{"formula": "wurtzite GaN", "sg": "P63mc", "case": "B on Ga's site next to Fe on Ga's site, charge 0, spin 5/2, about C1 symmetry, nucleus: Ga with 4 N at 1.95 to 1.96 Å, 3.21 Å from the atom with the most spin", "xc": "PBEsol on HSE06 geometries", "remark": "the isotropic part lacks core polarization", "isotropic ⁶⁹Ga hyperfine coupling a [MHz]": 9.57, "axial ⁶⁹Ga hyperfine coupling b (A∥ = a + 2b) [MHz]": 1.20}